Calculated properties

When W on Hf's site in HfZrO4 (Pc) (polar orthorhombic phase, Hf and Zr in alternate (001) planes, charge +1, spin 1/2, about C1 symmetry, nucleus: Zr with 7 O at 2.03 to 2.28 Å, 3.49 Å from the atom with the most spin) is calculated with DD-PBE0 on HSE06 geometries, the net unpaired spin inside the atomic Voronoi polyhedron is 0.003 electrons.